First-principles data

Y2Ga5 (space group C2/m) by r2SCAN meta-GGA (remark: metallic, and in good metals electrons carry most of the heat) → bulk modulus divided by modulus of rigidity 1.42, longitudinal sound velocity 5.04 km s⁻¹, transverse speed of sound 3.04 km s⁻¹, vm 3.36 km s⁻¹, θ_Debye 368 K, minimum phonon thermal conductivity 0.84 W m⁻¹ K⁻¹
SrMgRh (space group Pnma) by r2SCAN meta-GGA (remark: metallic, and in good metals electrons carry most of the heat) → bulk modulus divided by modulus of rigidity 1.96, longitudinal sound velocity 4.12 km s⁻¹, transverse speed of sound 2.27 km s⁻¹, vm 2.53 km s⁻¹, θ_Debye 264 K, minimum phonon thermal conductivity 0.59 W m⁻¹ K⁻¹
ErIrSn (space group P-62m) by r2SCAN meta-GGA (remark: metallic, and in good metals electrons carry most of the heat) → bulk modulus divided by modulus of rigidity 2.83, longitudinal sound velocity 3.92 km s⁻¹, transverse speed of sound 1.92 km s⁻¹, vm 2.16 km s⁻¹, θ_Debye 234 K, minimum phonon thermal conductivity 0.57 W m⁻¹ K⁻¹
Ba3Y2O6 (space group I4/mmm) by r2SCAN meta-GGA → bulk modulus divided by modulus of rigidity 2.43, longitudinal sound velocity 5.04 km s⁻¹, transverse speed of sound 2.60 km s⁻¹, vm 2.91 km s⁻¹, θ_Debye 327 K, minimum phonon thermal conductivity 0.81 W m⁻¹ K⁻¹
LaFeN2 (space group P3121) by r2SCAN meta-GGA → bulk modulus divided by modulus of rigidity 2.11, longitudinal sound velocity 5.95 km s⁻¹, transverse speed of sound 3.21 km s⁻¹, vm 3.58 km s⁻¹, θ_Debye 434 K, minimum phonon thermal conductivity 1.1 W m⁻¹ K⁻¹
PdSi3P4 (space group I-42m) by r2SCAN meta-GGA → bulk modulus divided by modulus of rigidity 1.92, longitudinal sound velocity 7.22 km s⁻¹, transverse speed of sound 4.01 km s⁻¹, vm 4.46 km s⁻¹, θ_Debye 505 K, minimum phonon thermal conductivity 1.2 W m⁻¹ K⁻¹
rock-salt palladium hydride by r2SCAN meta-GGA (remark: metallic, and in good metals electrons carry most of the heat) → bulk modulus divided by modulus of rigidity 4.95, longitudinal sound velocity 4.80 km s⁻¹, transverse speed of sound 1.92 km s⁻¹, vm 2.17 km s⁻¹, θ_Debye 315 K, minimum phonon thermal conductivity 1.1 W m⁻¹ K⁻¹; vs lab value: Debye temperature = 220 K
SrMgAl (space group Imma) by r2SCAN meta-GGA (remark: metallic, and in good metals electrons carry most of the heat) → bulk modulus divided by modulus of rigidity 1.36, longitudinal sound velocity 5.09 km s⁻¹, transverse speed of sound 3.10 km s⁻¹, vm 3.43 km s⁻¹, θ_Debye 340 K, minimum phonon thermal conductivity 0.70 W m⁻¹ K⁻¹
La4SnP2 (space group Cmcm) by r2SCAN+rVV10 → bulk modulus divided by modulus of rigidity 2.16, longitudinal sound velocity 4.16 km s⁻¹, transverse speed of sound 2.23 km s⁻¹, vm 2.49 km s⁻¹, θ_Debye 235 K, minimum phonon thermal conductivity 0.48 W m⁻¹ K⁻¹
Co4PdGa5 (space group P4/mmm) by r2SCAN meta-GGA (remark: metallic, and in good metals electrons carry most of the heat) → bulk modulus divided by modulus of rigidity 2.32, longitudinal sound velocity 5.47 km s⁻¹, transverse speed of sound 2.86 km s⁻¹, vm 3.20 km s⁻¹, θ_Debye 413 K, minimum phonon thermal conductivity 1.2 W m⁻¹ K⁻¹
Li2HfN2 (space group P-3m1) by r2SCAN meta-GGA → bulk modulus divided by modulus of rigidity 1.13, longitudinal sound velocity 6.55 km s⁻¹, transverse speed of sound 4.17 km s⁻¹, vm 4.59 km s⁻¹, θ_Debye 636 K, minimum phonon thermal conductivity 1.8 W m⁻¹ K⁻¹
MgHf2Rh2 (space group P4/mbm) by r2SCAN meta-GGA (remark: metallic, and in good metals electrons carry most of the heat) → bulk modulus divided by modulus of rigidity 3.22, longitudinal sound velocity 4.37 km s⁻¹, transverse speed of sound 2.05 km s⁻¹, vm 2.31 km s⁻¹, θ_Debye 260 K, minimum phonon thermal conductivity 0.68 W m⁻¹ K⁻¹
Co2In2O7 (space group I41/amd) by r2SCAN+U → bulk modulus divided by modulus of rigidity 2.21, longitudinal sound velocity 7.21 km s⁻¹, transverse speed of sound 3.83 km s⁻¹, vm 4.28 km s⁻¹, θ_Debye 589 K, minimum phonon thermal conductivity 1.8 W m⁻¹ K⁻¹
Sc4CoRu2Sn (space group R-3m) by r2SCAN meta-GGA (remark: metallic, and in good metals electrons carry most of the heat) → bulk modulus divided by modulus of rigidity 2.28, longitudinal sound velocity 5.33 km s⁻¹, transverse speed of sound 2.80 km s⁻¹, vm 3.14 km s⁻¹, θ_Debye 359 K, minimum phonon thermal conductivity 0.90 W m⁻¹ K⁻¹
AlSb (space group F-43m) by r2SCAN+rVV10 → bulk modulus divided by modulus of rigidity 1.78, longitudinal sound velocity 4.87 km s⁻¹, transverse speed of sound 2.76 km s⁻¹, vm 3.07 km s⁻¹, θ_Debye 297 K, minimum phonon thermal conductivity 0.61 W m⁻¹ K⁻¹; vs lab value: longitudinal speed of sound = 4.85 km/s (298 K), transverse speed of sound = 2.84 km/s, Debye temperature = 292 K (referred to 0 K)
Cu2GeO3 (space group Cc) by r2SCAN meta-GGA → bulk modulus divided by modulus of rigidity 3.42, longitudinal sound velocity 4.51 km s⁻¹, transverse speed of sound 2.07 km s⁻¹, vm 2.33 km s⁻¹, θ_Debye 300 K, minimum phonon thermal conductivity 0.90 W m⁻¹ K⁻¹
C12H24CaCl2N6O7 (space group C2) by r2SCAN+rVV10 → bulk modulus divided by modulus of rigidity 2.82, longitudinal sound velocity 4.13 km s⁻¹, transverse speed of sound 2.03 km s⁻¹, vm 2.28 km s⁻¹, θ_Debye 320 K, minimum phonon thermal conductivity 1.0 W m⁻¹ K⁻¹
perovskite-type YRh3B (space group Pm-3m) by r2SCAN meta-GGA (remark: metallic, and in good metals electrons carry most of the heat) → bulk modulus divided by modulus of rigidity 2.08, longitudinal sound velocity 5.85 km s⁻¹, transverse speed of sound 3.17 km s⁻¹, vm 3.53 km s⁻¹, θ_Debye 431 K, minimum phonon thermal conductivity 1.1 W m⁻¹ K⁻¹
NbCrNi6 (space group Pmm2) by r2SCAN meta-GGA (remark: metallic, and in good metals electrons carry most of the heat) → bulk modulus divided by modulus of rigidity 2.49, longitudinal sound velocity 6.03 km s⁻¹, transverse speed of sound 3.08 km s⁻¹, vm 3.45 km s⁻¹, θ_Debye 455 K, minimum phonon thermal conductivity 1.3 W m⁻¹ K⁻¹
CH5ClNO3PZn (space group P21/c) by r2SCAN+rVV10 → bulk modulus divided by modulus of rigidity 2.39, longitudinal sound velocity 4.59 km s⁻¹, transverse speed of sound 2.38 km s⁻¹, vm 2.66 km s⁻¹, θ_Debye 358 K, minimum phonon thermal conductivity 1.1 W m⁻¹ K⁻¹
La6RhBi2 (space group P-62m) by r2SCAN+rVV10 (remark: metallic, and in good metals electrons carry most of the heat) → bulk modulus divided by modulus of rigidity 2.16, longitudinal sound velocity 3.12 km s⁻¹, transverse speed of sound 1.67 km s⁻¹, vm 1.87 km s⁻¹, θ_Debye 175 K, minimum phonon thermal conductivity 0.36 W m⁻¹ K⁻¹
RbSm2CuSe4 (space group Cmcm) by r2SCAN+rVV10 → bulk modulus divided by modulus of rigidity 1.83, longitudinal sound velocity 3.83 km s⁻¹, transverse speed of sound 2.15 km s⁻¹, vm 2.40 km s⁻¹, θ_Debye 238 K, minimum phonon thermal conductivity 0.50 W m⁻¹ K⁻¹
ordered LaNi2As0.5P1.5 (space group P-4m2) by r2SCAN meta-GGA (remark: metallic, and in good metals electrons carry most of the heat) → bulk modulus divided by modulus of rigidity 1.89, longitudinal sound velocity 5.69 km s⁻¹, transverse speed of sound 3.17 km s⁻¹, vm 3.53 km s⁻¹, θ_Debye 418 K, minimum phonon thermal conductivity 1.1 W m⁻¹ K⁻¹
V3Ru4Zn (space group Pmmm) by r2SCAN meta-GGA (remark: metallic, and in good metals electrons carry most of the heat) → bulk modulus divided by modulus of rigidity 2.24, longitudinal sound velocity 6.41 km s⁻¹, transverse speed of sound 3.39 km s⁻¹, vm 3.79 km s⁻¹, θ_Debye 476 K, minimum phonon thermal conductivity 1.3 W m⁻¹ K⁻¹
Au6GaSn (space group R-3) by r2SCAN meta-GGA (remark: metallic, and in good metals electrons carry most of the heat) → bulk modulus divided by modulus of rigidity 5.94, longitudinal sound velocity 2.92 km s⁻¹, transverse speed of sound 1.08 km s⁻¹, vm 1.23 km s⁻¹, θ_Debye 138 K, minimum phonon thermal conductivity 0.40 W m⁻¹ K⁻¹
SrMgRh2Ge2 (space group P4mm) by r2SCAN meta-GGA (remark: metallic, and in good metals electrons carry most of the heat) → bulk modulus divided by modulus of rigidity 1.83, longitudinal sound velocity 4.30 km s⁻¹, transverse speed of sound 2.42 km s⁻¹, vm 2.69 km s⁻¹, θ_Debye 292 K, minimum phonon thermal conductivity 0.68 W m⁻¹ K⁻¹
BiCrF6 (space group R-3) by r2SCAN+U → bulk modulus divided by modulus of rigidity 1.00, longitudinal sound velocity 2.95 km s⁻¹, transverse speed of sound 1.93 km s⁻¹, vm 2.11 km s⁻¹, θ_Debye 257 K, minimum phonon thermal conductivity 0.63 W m⁻¹ K⁻¹
Pd2AuAl2 (space group P4/mbm) by r2SCAN meta-GGA (remark: metallic, and in good metals electrons carry most of the heat) → bulk modulus divided by modulus of rigidity 3.20, longitudinal sound velocity 4.64 km s⁻¹, transverse speed of sound 2.18 km s⁻¹, vm 2.45 km s⁻¹, θ_Debye 295 K, minimum phonon thermal conductivity 0.82 W m⁻¹ K⁻¹
CdBeTe2 (space group Pna21) by r2SCAN+rVV10 → bulk modulus divided by modulus of rigidity 2.12, longitudinal sound velocity 3.83 km s⁻¹, transverse speed of sound 2.06 km s⁻¹, vm 2.30 km s⁻¹, θ_Debye 226 K, minimum phonon thermal conductivity 0.48 W m⁻¹ K⁻¹
SmOs2Si2 (space group I4/mmm) by r2SCAN meta-GGA (remark: metallic, and in good metals electrons carry most of the heat) → bulk modulus divided by modulus of rigidity 1.76, longitudinal sound velocity 5.06 km s⁻¹, transverse speed of sound 2.87 km s⁻¹, vm 3.20 km s⁻¹, θ_Debye 370 K, minimum phonon thermal conductivity 0.91 W m⁻¹ K⁻¹
Sr2NbO4 (space group I4/mmm) by r2SCAN meta-GGA (remark: metallic, and in good metals electrons carry most of the heat) → bulk modulus divided by modulus of rigidity 2.07, longitudinal sound velocity 6.56 km s⁻¹, transverse speed of sound 3.56 km s⁻¹, vm 3.97 km s⁻¹, θ_Debye 483 K, minimum phonon thermal conductivity 1.3 W m⁻¹ K⁻¹
MnRuPtAl (space group F-43m) by r2SCAN meta-GGA (remark: metallic, and in good metals electrons carry most of the heat) → bulk modulus divided by modulus of rigidity 1.92, longitudinal sound velocity 5.56 km s⁻¹, transverse speed of sound 3.08 km s⁻¹, vm 3.43 km s⁻¹, θ_Debye 425 K, minimum phonon thermal conductivity 1.1 W m⁻¹ K⁻¹